According to RPBE, a single Al adatom on Al(111) with Ta in a quarter of its top layer (remark: not checked against measurements; the added element's arrangement is assumed) has a hopping diffusion barrier in the easiest direction of 0.301 eV and a barrier for exchange with a surface atom of 0.386 eV.